Relaxed structures from a DFT study of the reaction Ta(NMe2)5 → Ta(NMe2)4* + NMe2* (dissociative adsorption) on bare wurtzite ZnO(10-10)

They can include metastable forms and reference structures, such as a clean host or a free molecule. Learned potentials proposed many of the starting structures, and made any amorphous part.

A slab (C10H30N5O64TaZn64), relaxed in r2SCAN+rVV10 with the first 64 atoms held:
174
Lattice="12.9027 0 0 0 10.3924 0 0 0 27.5" pbc="T T F"
O 1.611 1.972 6
O 4.837 1.972 6
O 8.062 1.972 6
O 11.288 1.972 6
O 1.611 7.168 6
O 4.837 7.168 6
O 8.062 7.168 6
O 11.288 7.168 6
Zn 1.607 0.163 6.344
Zn 4.833 0.163 6.344
Zn 8.059 0.163 6.344
Zn 11.284 0.163 6.344
Zn 1.607 5.359 6.344
Zn 4.833 5.359 6.344
Zn 8.059 5.359 6.344
Zn 11.284 5.359 6.344
Zn 3.224 2.578 6.815
Zn 6.45 2.578 6.815
Zn 9.675 2.578 6.815
Zn 12.901 2.578 6.815
Zn 3.224 7.774 6.815
Zn 6.45 7.774 6.815
Zn 9.675 7.774 6.815
Zn 12.901 7.774 6.815
O 3.22 4.541 6.964
O 6.446 4.541 6.964
O 9.671 4.541 6.964
O 12.897 4.541 6.964
O 3.22 9.737 6.964
O 6.446 9.737 6.964
O 9.671 9.737 6.964
O 12.897 9.737 6.964
O 0.003 1.941 8.765
O 3.228 1.941 8.765
O 6.454 1.941 8.765
O 9.68 1.941 8.765
O 0.003 7.137 8.765
O 3.228 7.137 8.765
O 6.454 7.137 8.765
O 9.68 7.137 8.765
Zn -0.001 5.179 8.878
Zn 3.225 5.179 8.878
Zn 6.45 5.179 8.878
Zn 9.676 5.179 8.878
Zn -0.001 10.376 8.878
Zn 3.225 10.376 8.878
Zn 6.45 10.376 8.878
Zn 9.676 10.376 8.878
Zn 1.616 2.556 9.675
Zn 4.841 2.556 9.675
Zn 8.067 2.556 9.675
Zn 11.293 2.556 9.675
Zn 1.616 7.752 9.675
Zn 4.841 7.752 9.675
Zn 8.067 7.752 9.675
Zn 11.293 7.752 9.675
O 1.612 4.53 9.758
O 4.838 4.53 9.758
O 8.064 4.53 9.758
O 11.289 4.53 9.758
O 1.612 9.726 9.758
O 4.838 9.726 9.758
O 8.064 9.726 9.758
O 11.289 9.726 9.758
O 11.299 1.934 11.541
O 11.294 7.119 11.538
O 1.609 1.92 11.556
O 4.84 1.938 11.563
O 8.072 1.917 11.554
Zn 4.84 5.149 11.642
Zn 1.604 5.169 11.639
Zn 8.073 5.164 11.639
Zn 11.289 5.153 11.634
O 1.574 7.145 11.576
O 4.833 7.124 11.556
O 8.086 7.139 11.564
Zn 4.846 10.356 11.631
Zn 11.292 10.362 11.626
Zn 1.585 10.335 11.656
Zn 8.096 10.334 11.658
Zn 0.001 2.581 12.437
Zn 3.216 2.582 12.435
Zn 6.464 2.581 12.431
Zn 9.688 2.566 12.43
Zn 3.211 7.774 12.424
Zn 6.455 7.766 12.423
O 3.219 4.541 12.542
O 6.459 4.539 12.546
O 9.681 4.525 12.546
Zn 9.718 7.78 12.458
Zn 12.852 7.77 12.501
O 3.229 9.732 12.523
O 6.459 9.726 12.533
O 12.898 4.541 12.557
O 9.718 9.743 12.602
O 12.866 9.735 12.592
O 6.466 1.945 14.345
O 9.732 1.895 14.313
O 12.87 1.906 14.32
O 3.216 7.133 14.336
O 6.44 7.122 14.339
O 9.724 7.158 14.324
O 3.218 1.957 14.353
O 12.807 7.183 14.404
Zn 3.221 5.164 14.491
Zn 6.466 5.153 14.501
Zn 9.686 5.193 14.466
Zn 12.89 5.205 14.485
Zn 9.767 10.321 14.546
Zn 12.833 10.333 14.52
Zn 3.24 10.38 14.452
Zn 6.464 10.369 14.466
Zn 4.846 2.76 14.948
Zn 8.074 7.916 14.913
Zn 4.829 7.96 14.936
Zn 1.578 2.732 14.987
Zn 8.115 2.717 14.962
Zn 11.304 2.766 14.992
Zn 1.589 7.933 14.953
O 8.087 9.749 15.248
O 1.611 9.773 15.21
O 8.09 4.537 15.299
O 1.596 4.566 15.29
O 4.84 4.569 15.315
O 11.286 4.576 15.341
O 4.847 9.77 15.299
Zn 11.242 7.714 15.464
O 11.323 9.759 15.678
H 8.371 1.289 16.649
H 1.111 0.773 16.778
H 0.403 7.21 16.805
H 10.033 1.937 16.878
H 0.693 2.541 16.915
H 8.855 6.612 16.867
H 8.77 8.427 16.959
H 2.005 7.999 17.088
C 9.179 1.487 17.385
C 0.711 1.555 17.429
C 9.208 7.522 17.387
N 10.678 7.604 17.388
C 1.023 7.733 17.539
H 10.763 5.499 17.582
N 12.284 1.233 17.907
Ta 11.409 9.767 17.892
N 9.551 0.25 18.03
H 8.787 2.221 18.105
C 11.096 6.393 18.118
N 0.387 8.904 18.076
H 7.579 9.911 18.078
H 12.172 6.327 18.231
H 1.413 1.705 18.262
H 11.913 3.281 18.281
H 1.275 6.989 18.312
H 8.826 7.44 18.412
H 2.239 9.801 18.552
C 11.867 2.312 18.796
C 8.387 10.181 18.772
C 1.319 9.464 19.049
H 10.648 6.383 19.119
H 10.854 2.164 19.158
H 7.998 0.579 19.428
H 8.629 9.315 19.382
H 0.877 10.304 19.582
H 12.533 2.376 19.67
H 1.612 8.707 19.789
N 11.203 9.463 19.893
H 12.387 7.72 20.006
H 10.046 0.77 20.379
C 11.806 8.374 20.648
C 10.537 10.323 20.857
H 11.033 7.771 21.146
H 12.46 8.764 21.439
H 9.788 9.771 21.443
H 11.27 0.327 21.574

A slab (C10H30N5O64TaZn64), relaxed in r2SCAN+rVV10 with the first 64 atoms held:
174
Lattice="12.9027 0 0 0 10.3924 0 0 0 27.5" pbc="T T F"
O 1.611 1.972 6
O 4.837 1.972 6
O 8.062 1.972 6
O 11.288 1.972 6
O 1.611 7.168 6
O 4.837 7.168 6
O 8.062 7.168 6
O 11.288 7.168 6
Zn 1.607 0.163 6.344
Zn 4.833 0.163 6.344
Zn 8.059 0.163 6.344
Zn 11.284 0.163 6.344
Zn 1.607 5.359 6.344
Zn 4.833 5.359 6.344
Zn 8.059 5.359 6.344
Zn 11.284 5.359 6.344
Zn 3.224 2.578 6.815
Zn 6.45 2.578 6.815
Zn 9.675 2.578 6.815
Zn 12.901 2.578 6.815
Zn 3.224 7.774 6.815
Zn 6.45 7.774 6.815
Zn 9.675 7.774 6.815
Zn 12.901 7.774 6.815
O 3.22 4.541 6.964
O 6.446 4.541 6.964
O 9.671 4.541 6.964
O 12.897 4.541 6.964
O 3.22 9.737 6.964
O 6.446 9.737 6.964
O 9.671 9.737 6.964
O 12.897 9.737 6.964
O 0.003 1.941 8.765
O 3.228 1.941 8.765
O 6.454 1.941 8.765
O 9.68 1.941 8.765
O 0.003 7.137 8.765
O 3.228 7.137 8.765
O 6.454 7.137 8.765
O 9.68 7.137 8.765
Zn -0.001 5.179 8.878
Zn 3.225 5.179 8.878
Zn 6.45 5.179 8.878
Zn 9.676 5.179 8.878
Zn -0.001 10.376 8.878
Zn 3.225 10.376 8.878
Zn 6.45 10.376 8.878
Zn 9.676 10.376 8.878
Zn 1.616 2.556 9.675
Zn 4.841 2.556 9.675
Zn 8.067 2.556 9.675
Zn 11.293 2.556 9.675
Zn 1.616 7.752 9.675
Zn 4.841 7.752 9.675
Zn 8.067 7.752 9.675
Zn 11.293 7.752 9.675
O 1.612 4.53 9.758
O 4.838 4.53 9.758
O 8.064 4.53 9.758
O 11.289 4.53 9.758
O 1.612 9.726 9.758
O 4.838 9.726 9.758
O 8.064 9.726 9.758
O 11.289 9.726 9.758
O 11.293 1.941 11.547
O 11.293 7.124 11.546
O 1.617 1.919 11.561
O 4.849 1.943 11.559
O 8.072 1.918 11.56
Zn 1.61 5.175 11.634
Zn 4.832 5.168 11.642
Zn 8.061 5.176 11.632
Zn 11.29 5.16 11.633
O 1.574 7.143 11.571
O 4.802 7.14 11.578
O 8.074 7.151 11.573
Zn 4.87 10.359 11.621
Zn 11.281 10.368 11.605
Zn 1.604 10.327 11.655
Zn 8.103 10.334 11.659
Zn 0.007 2.576 12.429
Zn 3.227 2.604 12.425
Zn 6.461 2.593 12.43
Zn 9.684 2.565 12.434
Zn 6.431 7.774 12.431
O 9.671 4.525 12.537
O 12.9 4.531 12.539
Zn 3.167 7.761 12.51
Zn 9.716 7.781 12.461
Zn 12.873 7.762 12.526
O 3.258 9.719 12.477
O 6.475 9.734 12.544
O 12.855 9.732 12.533
O 3.219 4.561 12.558
O 6.453 4.552 12.553
O 9.729 9.749 12.617
O 9.745 1.892 14.343
O 12.831 1.903 14.333
O 3.265 1.955 14.325
O 9.674 7.184 14.341
O 6.462 1.961 14.351
Zn 0.05 5.221 14.448
Zn 9.641 5.217 14.434
O 6.413 7.148 14.357
O 3.104 7.172 14.434
O 12.817 7.178 14.4
Zn 12.833 10.32 14.424
Zn 3.311 10.37 14.38
Zn 3.184 5.201 14.518
Zn 6.456 5.179 14.503
Zn 9.821 10.305 14.546
Zn 6.475 10.384 14.474
Zn 8.116 2.72 14.932
Zn 4.848 2.811 14.944
Zn 11.301 2.861 14.927
Zn 8.029 7.969 14.932
Zn 1.595 2.651 14.952
Zn 4.763 7.937 14.961
O 1.635 9.849 15.033
O 1.589 4.477 15.284
O 8.078 4.534 15.3
O 4.825 4.614 15.326
O 11.286 4.66 15.276
Zn 1.494 7.974 15.323
O 4.874 9.757 15.302
O 8.124 9.804 15.258
Zn 11.245 7.562 15.458
O 11.426 9.645 15.71
H 1.622 0.633 16.556
H 10.577 1.435 16.71
H 8.889 0.918 16.935
H 8.661 7.004 16.898
H 9.029 8.775 16.938
H 1.155 2.308 17.086
H 0.129 6.127 17.126
H 10.594 5.368 17.239
N 0.972 8.074 17.271
C 1.314 1.255 17.403
N 10.67 7.496 17.425
C 9.233 7.813 17.402
C 9.826 1.172 17.457
H 1.83 6.15 17.532
H 2.454 9.574 17.579
C 0.878 6.67 17.699
H 3.04 7.924 17.733
Ta 11.947 9.42 17.746
C 2.185 8.587 17.936
N 0.083 0.761 17.996
C 10.726 6.13 18.011
H 2.131 1.308 18.138
H 9.646 2.058 18.082
N 10.301 0.065 18.264
H 12.279 2.71 18.417
H 8.827 7.848 18.422
H 11.658 5.938 18.526
H 9.919 6.008 18.741
H 0.641 6.593 18.771
C 12.551 1.786 18.947
H 2.066 8.613 19.026
H 8.416 10.254 19.179
C 9.476 10.36 19.45
H 11.707 1.454 19.543
H 0.471 2.042 19.627
N 12.183 8.84 19.676
H 10.575 7.494 19.917
H 9.557 0.881 20.058
H 9.76 9.513 20.064
H 0.874 10.177 20.079
C 11.442 7.861 20.452
C 0.205 9.496 20.597
H 12.07 7.001 20.724
H 0.815 8.748 21.121
H 11.098 8.308 21.396
H 12.557 10.056 21.367

A slab (C10H30N5O64TaZn64), relaxed in r2SCAN+rVV10 with the first 64 atoms held:
174
Lattice="12.9027 0 0 0 10.3924 0 0 0 27.5" pbc="T T F"
O 1.611 1.972 6
O 4.837 1.972 6
O 8.062 1.972 6
O 11.288 1.972 6
O 1.611 7.168 6
O 4.837 7.168 6
O 8.062 7.168 6
O 11.288 7.168 6
Zn 1.607 0.163 6.344
Zn 4.833 0.163 6.344
Zn 8.059 0.163 6.344
Zn 11.284 0.163 6.344
Zn 1.607 5.359 6.344
Zn 4.833 5.359 6.344
Zn 8.059 5.359 6.344
Zn 11.284 5.359 6.344
Zn 3.224 2.578 6.815
Zn 6.45 2.578 6.815
Zn 9.675 2.578 6.815
Zn 12.901 2.578 6.815
Zn 3.224 7.774 6.815
Zn 6.45 7.774 6.815
Zn 9.675 7.774 6.815
Zn 12.901 7.774 6.815
O 3.22 4.541 6.964
O 6.446 4.541 6.964
O 9.671 4.541 6.964
O 12.897 4.541 6.964
O 3.22 9.737 6.964
O 6.446 9.737 6.964
O 9.671 9.737 6.964
O 12.897 9.737 6.964
O 0.003 1.941 8.765
O 3.228 1.941 8.765
O 6.454 1.941 8.765
O 9.68 1.941 8.765
O 0.003 7.137 8.765
O 3.228 7.137 8.765
O 6.454 7.137 8.765
O 9.68 7.137 8.765
Zn -0.001 5.179 8.878
Zn 3.225 5.179 8.878
Zn 6.45 5.179 8.878
Zn 9.676 5.179 8.878
Zn -0.001 10.376 8.878
Zn 3.225 10.376 8.878
Zn 6.45 10.376 8.878
Zn 9.676 10.376 8.878
Zn 1.616 2.556 9.675
Zn 4.841 2.556 9.675
Zn 8.067 2.556 9.675
Zn 11.293 2.556 9.675
Zn 1.616 7.752 9.675
Zn 4.841 7.752 9.675
Zn 8.067 7.752 9.675
Zn 11.293 7.752 9.675
O 1.612 4.53 9.758
O 4.838 4.53 9.758
O 8.064 4.53 9.758
O 11.289 4.53 9.758
O 1.612 9.726 9.758
O 4.838 9.726 9.758
O 8.064 9.726 9.758
O 11.289 9.726 9.758
O 11.293 1.941 11.547
O 11.293 7.124 11.546
O 1.617 1.919 11.561
O 4.849 1.943 11.559
O 8.072 1.918 11.56
Zn 1.61 5.175 11.634
Zn 4.832 5.168 11.642
Zn 8.061 5.175 11.632
Zn 11.29 5.16 11.633
O 1.574 7.143 11.571
O 4.802 7.14 11.578
O 8.074 7.151 11.572
Zn 4.87 10.359 11.621
Zn 11.281 10.368 11.605
Zn 1.605 10.327 11.655
Zn 8.103 10.333 11.659
Zn 0.007 2.575 12.43
Zn 3.227 2.604 12.424
Zn 6.462 2.593 12.43
Zn 9.684 2.565 12.433
Zn 6.431 7.773 12.431
O 9.671 4.524 12.537
O 12.9 4.531 12.539
Zn 3.167 7.761 12.509
Zn 9.716 7.781 12.461
Zn 12.872 7.763 12.527
O 3.258 9.719 12.477
O 6.475 9.734 12.544
O 12.855 9.732 12.533
O 3.219 4.561 12.558
O 6.454 4.552 12.553
O 9.729 9.749 12.617
O 9.745 1.892 14.344
O 12.831 1.903 14.335
O 3.265 1.955 14.325
O 9.673 7.183 14.34
O 6.462 1.961 14.35
Zn 0.05 5.221 14.448
Zn 9.641 5.218 14.434
O 6.413 7.148 14.358
O 3.104 7.172 14.435
O 12.817 7.177 14.4
Zn 12.833 10.32 14.425
Zn 3.312 10.369 14.379
Zn 3.184 5.201 14.517
Zn 6.457 5.179 14.504
Zn 9.821 10.304 14.545
Zn 6.476 10.384 14.473
Zn 8.117 2.72 14.932
Zn 4.849 2.811 14.943
Zn 11.301 2.862 14.926
Zn 8.029 7.968 14.934
Zn 1.596 2.65 14.952
Zn 4.763 7.937 14.961
O 1.636 9.848 15.032
O 1.589 4.477 15.283
O 8.078 4.533 15.301
O 4.825 4.614 15.326
O 11.286 4.661 15.276
Zn 1.494 7.974 15.322
O 4.874 9.757 15.302
O 8.124 9.805 15.257
Zn 11.244 7.559 15.46
O 11.426 9.644 15.71
H 1.628 0.629 16.557
H 10.583 1.431 16.705
H 8.893 0.927 16.939
H 8.655 7.009 16.898
H 9.029 8.779 16.937
H 1.162 2.304 17.085
H 0.12 6.126 17.117
H 10.573 5.367 17.239
N 0.968 8.071 17.27
C 1.319 1.251 17.402
N 10.667 7.495 17.422
C 9.231 7.816 17.4
C 9.833 1.176 17.456
H 1.822 6.143 17.524
H 2.445 9.572 17.6
C 0.871 6.665 17.692
H 3.038 7.922 17.725
Ta 11.948 9.421 17.745
C 2.181 8.578 17.94
N 0.088 0.759 17.995
C 10.718 6.129 18.009
H 2.135 1.305 18.138
H 9.663 2.065 18.079
N 10.303 0.068 18.264
H 12.29 2.71 18.419
H 8.826 7.852 18.421
H 11.653 5.93 18.516
H 9.917 6.015 18.747
H 0.634 6.585 18.764
C 12.557 1.783 18.946
H 2.062 8.585 19.031
H 8.418 10.258 19.176
C 9.476 10.365 19.448
H 11.71 1.453 19.539
H 0.476 2.034 19.63
N 12.184 8.838 19.674
H 10.57 7.501 19.914
H 9.556 0.887 20.056
H 9.76 9.519 20.064
H 0.88 10.169 20.077
C 11.441 7.86 20.449
C 0.207 9.492 20.595
H 12.065 6.995 20.715
H 0.812 8.742 21.123
H 11.1 8.305 21.395
H 12.561 10.056 21.364

A slab (C10H30N5O64TaZn64), relaxed in r2SCAN+rVV10 with the first 64 atoms held:
174
Lattice="12.9027 0 0 0 10.3924 0 0 0 27.5" pbc="T T F"
O 1.611 1.972 6
O 4.837 1.972 6
O 8.062 1.972 6
O 11.288 1.972 6
O 1.611 7.168 6
O 4.837 7.168 6
O 8.062 7.168 6
O 11.288 7.168 6
Zn 1.607 0.163 6.344
Zn 4.833 0.163 6.344
Zn 8.059 0.163 6.344
Zn 11.284 0.163 6.344
Zn 1.607 5.359 6.344
Zn 4.833 5.359 6.344
Zn 8.059 5.359 6.344
Zn 11.284 5.359 6.344
Zn 3.224 2.578 6.815
Zn 6.45 2.578 6.815
Zn 9.676 2.578 6.815
Zn 12.901 2.578 6.815
Zn 3.224 7.774 6.815
Zn 6.45 7.774 6.815
Zn 9.676 7.774 6.815
Zn 12.901 7.774 6.815
O 3.22 4.541 6.964
O 6.446 4.541 6.964
O 9.672 4.541 6.964
O 12.897 4.541 6.964
O 3.22 9.737 6.964
O 6.446 9.737 6.964
O 9.672 9.737 6.964
O 12.897 9.737 6.964
O 0.003 1.941 8.765
O 3.228 1.941 8.765
O 6.454 1.941 8.765
O 9.68 1.941 8.765
O 0.003 7.137 8.765
O 3.228 7.137 8.765
O 6.454 7.137 8.765
O 9.68 7.137 8.765
Zn -0.001 5.179 8.878
Zn 3.225 5.179 8.878
Zn 6.45 5.179 8.878
Zn 9.676 5.179 8.878
Zn -0.001 10.376 8.878
Zn 3.225 10.376 8.878
Zn 6.45 10.376 8.878
Zn 9.676 10.376 8.878
Zn 1.616 2.556 9.675
Zn 4.841 2.556 9.675
Zn 8.067 2.556 9.675
Zn 11.293 2.556 9.675
Zn 1.616 7.752 9.675
Zn 4.841 7.752 9.675
Zn 8.067 7.752 9.675
Zn 11.293 7.752 9.675
O 1.612 4.53 9.758
O 4.838 4.53 9.758
O 8.064 4.53 9.758
O 11.289 4.53 9.758
O 1.612 9.726 9.758
O 4.838 9.726 9.758
O 8.064 9.726 9.758
O 11.289 9.726 9.758
O 11.299 1.929 11.537
O 11.291 7.115 11.535
O 1.586 1.932 11.564
O 4.847 1.941 11.56
O 8.113 1.93 11.573
Zn 4.842 5.148 11.64
Zn 11.285 5.148 11.634
Zn 1.599 5.166 11.642
Zn 8.084 5.154 11.644
O 1.569 7.146 11.581
O 4.829 7.124 11.552
O 8.089 7.135 11.567
Zn 8.099 10.348 11.648
Zn 4.838 10.361 11.627
Zn 11.293 10.363 11.619
Zn 1.576 10.349 11.651
Zn 3.212 2.586 12.412
Zn 6.482 2.577 12.414
Zn 3.21 7.781 12.409
Zn 6.453 7.774 12.402
Zn 9.739 2.567 12.506
Zn 12.867 2.603 12.473
O 3.221 4.544 12.539
O 6.46 4.534 12.54
Zn 12.842 7.744 12.511
Zn 9.721 7.763 12.466
O 3.221 9.739 12.52
O 6.457 9.732 12.517
O 9.686 4.527 12.558
O 12.894 4.565 12.567
O 9.717 9.731 12.59
O 12.862 9.714 12.583
O 6.483 1.945 14.335
O 12.864 1.937 14.325
O 3.234 1.964 14.333
O 3.212 7.149 14.331
O 6.419 7.122 14.316
O 9.75 7.116 14.336
Zn 3.231 0.001 14.448
O 9.784 1.924 14.39
O 12.781 7.165 14.435
Zn 6.457 10.369 14.446
Zn 9.755 5.12 14.499
Zn 3.223 5.179 14.484
Zn 6.466 5.156 14.487
Zn 12.835 5.153 14.522
Zn 9.714 10.364 14.494
Zn 12.845 10.383 14.466
Zn 1.587 2.765 14.902
Zn 4.861 2.771 14.923
Zn 8.132 2.75 14.915
Zn 1.57 7.947 14.877
Zn 8.081 7.868 14.855
Zn 4.827 7.979 14.923
O 8.076 9.7 15.201
O 1.593 9.782 15.197
O 1.599 4.585 15.282
O 4.84 4.575 15.309
O 8.09 4.563 15.296
O 4.84 9.786 15.301
O 11.294 4.461 15.406
Zn 11.362 2.55 15.487
Zn 11.222 7.764 15.457
O 11.302 9.821 15.652
H 0.94 1.061 16.675
H 7.897 1.105 16.68
H 9.456 1.982 16.745
H 0.397 7.599 16.82
H 8.933 6.596 16.853
H 8.651 8.391 16.917
H 0.746 2.85 16.96
H 1.936 8.463 17.152
C 8.727 1.425 17.33
C 0.481 1.833 17.3
N 11.911 1.688 17.359
C 9.166 7.541 17.372
N 10.621 7.782 17.411
C 0.977 8.131 17.578
H 10.897 5.714 17.714
Ta 11.25 9.952 17.763
N 9.335 0.267 17.952
H 8.315 2.11 18.086
H 11.866 3.668 18.11
N 0.256 9.263 18.124
C 11.137 6.657 18.215
H 7.482 9.712 18.223
H 0.921 1.753 18.297
H 12.211 6.701 18.349
C 11.501 2.674 18.387
H 1.221 7.398 18.363
H 8.765 7.429 18.386
H 10.42 2.73 18.485
H 2.039 10.233 18.672
C 8.317 10.091 18.826
C 1.136 9.825 19.144
H 10.669 6.649 19.208
H 11.927 2.418 19.365
H 8.717 9.276 19.424
H 7.906 0.461 19.501
H 0.644 0.224 19.704
N 11.144 9.917 19.809
H 1.466 9.052 19.851
H 9.95 1.242 20.109
H 12.287 8.169 20.116
C 10.451 0.466 20.677
C 11.719 8.901 20.679
H 10.917 8.374 21.215
H 9.713 10.354 21.317
H 11.174 0.947 21.351
H 12.37 9.344 21.445

A slab (C10H30N5O64TaZn64), relaxed in r2SCAN+rVV10 with the first 64 atoms held:
174
Lattice="12.9027 0 0 0 10.3924 0 0 0 27.5" pbc="T T F"
O 1.611 1.972 6
O 4.837 1.972 6
O 8.062 1.972 6
O 11.288 1.972 6
O 1.611 7.168 6
O 4.837 7.168 6
O 8.062 7.168 6
O 11.288 7.168 6
Zn 1.607 0.163 6.344
Zn 4.833 0.163 6.344
Zn 8.059 0.163 6.344
Zn 11.284 0.163 6.344
Zn 1.607 5.359 6.344
Zn 4.833 5.359 6.344
Zn 8.059 5.359 6.344
Zn 11.284 5.359 6.344
Zn 3.224 2.578 6.815
Zn 6.45 2.578 6.815
Zn 9.675 2.578 6.815
Zn 12.901 2.578 6.815
Zn 3.224 7.774 6.815
Zn 6.45 7.774 6.815
Zn 9.675 7.774 6.815
Zn 12.901 7.774 6.815
O 3.22 4.541 6.964
O 6.446 4.541 6.964
O 9.671 4.541 6.964
O 12.897 4.541 6.964
O 3.22 9.737 6.964
O 6.446 9.737 6.964
O 9.671 9.737 6.964
O 12.897 9.737 6.964
O 0.003 1.941 8.765
O 3.228 1.941 8.765
O 6.454 1.941 8.765
O 9.68 1.941 8.765
O 0.003 7.137 8.765
O 3.228 7.137 8.765
O 6.454 7.137 8.765
O 9.68 7.137 8.765
Zn -0.001 5.179 8.878
Zn 3.225 5.179 8.878
Zn 6.45 5.179 8.878
Zn 9.676 5.179 8.878
Zn -0.001 10.376 8.878
Zn 3.225 10.376 8.878
Zn 6.45 10.376 8.878
Zn 9.676 10.376 8.878
Zn 1.616 2.556 9.675
Zn 4.841 2.556 9.675
Zn 8.067 2.556 9.675
Zn 11.293 2.556 9.675
Zn 1.616 7.752 9.675
Zn 4.841 7.752 9.675
Zn 8.067 7.752 9.675
Zn 11.293 7.752 9.675
O 1.612 4.53 9.758
O 4.838 4.53 9.758
O 8.064 4.53 9.758
O 11.289 4.53 9.758
O 1.612 9.726 9.758
O 4.838 9.726 9.758
O 8.064 9.726 9.758
O 11.289 9.726 9.758
O 11.286 1.927 11.548
O 8.034 7.145 11.55
O 1.574 1.921 11.578
O 4.835 1.919 11.564
O 8.047 1.955 11.557
Zn 1.63 5.14 11.649
Zn 4.823 5.179 11.643
Zn 8.027 5.175 11.624
Zn 11.326 5.181 11.623
O 1.633 7.119 11.556
O 4.854 7.157 11.582
O 11.348 7.153 11.568
Zn 8.036 10.386 11.594
Zn 11.329 10.359 11.598
Zn 1.608 10.336 11.655
Zn 4.846 10.334 11.658
Zn 3.207 2.553 12.447
Zn 6.431 2.598 12.445
Zn 9.688 2.67 12.367
Zn 9.679 7.719 12.384
Zn 12.862 2.583 12.497
O 9.674 4.609 12.499
Zn 0.072 7.728 12.529
Zn 3.212 7.768 12.507
Zn 6.458 7.79 12.499
O 9.678 9.699 12.453
O 0.005 4.539 12.552
O 3.238 4.513 12.561
O 6.441 4.558 12.575
O 3.229 9.739 12.565
O 12.867 9.705 12.593
O 6.495 9.764 12.618
Zn 9.664 0.085 14.169
O 9.607 1.993 14.217
O 9.689 7.174 14.277
O 3.216 1.868 14.361
O 6.443 1.944 14.374
O 12.796 1.859 14.378
Zn 9.721 5.174 14.438
O 0.062 7.14 14.447
O 3.231 7.157 14.371
O 6.527 7.242 14.429
Zn 12.886 5.132 14.515
Zn 3.198 5.207 14.519
Zn 6.438 5.248 14.503
Zn 0.053 10.319 14.473
Zn 3.217 10.272 14.54
Zn 6.497 10.378 14.521
Zn 1.556 2.65 14.921
Zn 4.791 2.77 14.942
Zn 8.04 2.843 14.907
Zn 11.323 7.856 14.936
Zn 4.821 7.921 15.041
O 1.608 4.457 15.249
Zn 11.18 2.577 15.288
O 11.274 4.477 15.275
O 4.843 4.576 15.309
O 8.078 4.643 15.302
Zn 8.144 7.826 15.275
O 1.579 9.676 15.324
O 4.907 9.761 15.362
O 11.018 9.68 15.515
O 8.284 9.983 15.516
Zn 1.644 7.757 15.567
H 6.603 0.342 16.985
H 10.54 6.805 17.025
Ta 9.675 9.985 17.04
H 12.72 0.899 17.116
N 10.718 1.627 17.064
H 9.088 5.812 17.148
N 8.717 7.901 17.169
H 12.699 9.226 17.179
N 2.076 7.154 17.323
H 8.964 2.796 17.395
H 4.175 6.723 17.395
H 3.716 8.46 17.373
H 10.48 3.691 17.523
C 9.554 6.739 17.5
H 12.536 2.592 17.613
H 0.602 5.69 17.604
H 6.738 8.54 17.596
C 12.073 1.594 17.654
C 10 2.729 17.74
C 3.419 7.467 17.735
H 2.241 5.073 17.769
H 7.008 6.797 17.78
C 6.921 0.745 17.942
H 6.816 1.841 17.925
C 7.458 7.789 17.926
C 1.603 5.952 17.959
C 12.337 8.86 18.137
H 12.44 7.769 18.158
N 8.287 0.36 18.272
N 10.951 9.253 18.4
H 9.722 6.653 18.578
H 6.228 0.37 18.707
H 12.045 1.284 18.707
H 9.99 2.599 18.827
H 3.511 7.486 18.836
H 0.104 9.254 18.911
H 7.617 7.925 19.004
H 1.557 6.088 19.056
C 8.539 0.746 19.657
C 10.585 8.76 19.721
H 8.206 1.775 19.836
H 9.594 0.683 19.91
H 10.958 7.742 19.874
H 9.507 8.756 19.869
H 7.973 0.099 20.34
H 11.039 9.386 20.501
